DFT results

When the reaction Sc(acac)2* → Sc(acac)* + acac* on Sc/Si-terminated ScSi(010) (axes c < a < b) (acac: acetylacetonate) is calculated with r2SCAN+rVV10//rev-vdW-DF2 (remark: the same calculation in rev-vdW-DF2 missed its lab check; the program warned about an electronic state; only an estimate, as no saddle converged), the energy barrier for the surface reaction from the adsorbed initial state is 2.19 eV.